Calculated properties

hexagonal GeSb$_4$Te$_7$ (space group P$\bar{3}$m1, No. 164)
functional: r²SCAN+rVV10
remark: without LO-TO splitting
maximum zone-center phonon frequency (no LO-TO splitting): 175 1/cm

V$_2$NSb (space group P6$_3$/mmc, No. 194), keeping the V$_2$NAs lattice
functional: DFT-PBEsol
electron-phonon resistivity at 300 K: 51.3 μΩ·cm

SrAu2Al2 (space group I4/mmm)
functional: DFT-PBEsol
computed band gap: 0.00 eV

HgZn$_3$S$_3$Te (space group R3m, No. 160)
functional: DFT-PBEsol
computed band gap: 0.00 eV

Y$_2$H$_2$ClI$_3$ (space group P3m1, No. 156)
functional: PET-OMat-S+D3(BJ) (machine-learned potential)
remark: without LO-TO splitting
maximum zone-center phonon frequency (no LO-TO splitting): 989 1/cm

CdZn$_3$Hg$_2$S$_5$Se (space group Cm, No. 8)
functional: DFT-r2SCAN
lowest q = 0 optical phonon frequency ν$_{opt}$ (minus sign if imaginary): 13.87 1/cm

4H-SiC, (10$\bar{1}$0) biaxial strain, ε = +3%
functional: HSE06+BSE
index of refraction at 589 nm (excitons included): 2.737
measured: unstrained SiC (4H, P63mc): refractive index = 2.7

TaNiGa (space group F$\bar{4}$3m, No. 216), (001) biaxial strain, ε = -2%
functional: DFT-HSE06
lowest q = 0 optical phonon frequency ν$_{opt}$ (minus sign if imaginary): 196.6 1/cm